Computed values

- stannite-type Cu2CdSnSe4, (110) surface plane, CdSnSe2-terminated, with Cu2Se2 beneath: r2SCAN meta-GGA electron work function 5.19 eV
- YPdSi2 (Pnma), (001) surface, ending in Si over Y: r2SCAN meta-GGA electron work function 3.99 eV